crystal  case  functional  remark  Si 2p3/2 BE (vs. E_vac of the adsorbate-free surface, one-point calibration to experiment) [eV]  Si 2p3/2 chemical shift referenced to the substrate's own Si 2p3/2 line [eV]
bare Si(100) slab with p(2×2) dimer buckling  surface Si atom (bonded to 3 Si, and to N of the adsorbate; 0.3 Å below the adsorbate-free surface's top heavy atom; one of 2 alike) beside intact adsorbed Ta(NtBu)(NEt2)3, adsorbate coverage of 0.42 per nm²  HSE06 ΔSCF on r2SCAN+rVV10 geometries  its lab check passed, but had no case like this; at best metastable, as a reacted form is lower  104.73  0.44
bare (0001)-oriented β-Si3N4 surface  Si atom (in Cl2HSi; bonded to H and 2 Cl, and to N of the surface) of reacted SiHCl3 (split into Cl2HSi (on N and Si) and Cl (on Si)), adsorbate coverage of 0.67 per nm²  PBEsol ΔSCF on r2SCAN+rVV10 geometries  its lab check passed, but had no case like this; the surface is metastable, as it has a lower form; other products may be lower  108.23  1.50